Calculations on AgAlGeSe2S2 in C2 with MACE-MPA-0 (machine-learned potential) yield a polycrystalline transverse sound velocity of 1.954 km s⁻¹ and a θD^el of 223.8 K. With MACE-MPA-0 (machine-learned potential), we obtain for MoW5Pt2 in C2/m a polycrystalline transverse sound velocity of 1.912 km s⁻¹ and a θD^el of 256.2 K. With DFT-PBEsol, we obtain for Ba2HgSOBr2 in Cm a polycrystalline transverse sound velocity of 1.426 km s⁻¹ and a θD^el of 153.1 K. Calculations on PdPt3S4 in Fmmm with PET-OMAD-S (machine-learned potential) yield a polycrystalline transverse sound velocity of 1.686 km s⁻¹ and a θD^el of 215.6 K.